First-principles data

## zinc-blende Si$_{0.5}$Ge$_{0.5}$, F at an interstitial site, an ordered alloy, charge 0, spin 1/2, about Cs symmetry, nucleus: Si with 4 Ge at 2.36 to 2.40 Å, 2.36 Å from the atom with the most spin, mean of 3 alike
PBEsol on HSE06 geometries results
remark: this charge is never the stable one
net spin on the atom (in its Voronoi cell): 0.043 electrons